Calculated properties

Calculations on GaSiP (Imm2, no. 44) with r2SCAN+rVV10 yield a volumetric mass density of 3.55 g/cm3, a decomposition energy (negative if stable) of 43 meV per atom and a crystal binding energy relative to isolated atoms of 4.10 eV atom⁻¹.
Calculations on Sr(SeH)I (P63mc, no. 186) with r2SCAN+rVV10 yield a volumetric mass density of 3.91 g/cm3, a decomposition energy (negative if stable) of 35 meV per atom and a crystal binding energy relative to isolated atoms of 3.40 eV atom⁻¹.
With r2SCAN, we obtain for gamma-Y2Si2O7 a volumetric mass density of 4.05 g/cm3, a decomposition energy (negative if stable) of -22 meV per atom and a crystal binding energy relative to isolated atoms of 6.89 eV atom⁻¹. When it is measured, the density is 4.04 g/cm³ (γ, theoretical density).
Calculations on TaAl2 (Immm, no. 71) with r2SCAN yield a volumetric mass density of 8.01 g/cm3, a decomposition energy (negative if stable) of 226 meV per atom, a crystal binding energy relative to isolated atoms of 5.18 eV atom⁻¹ and a density of states at the Fermi energy of 0.62 per eV per atom.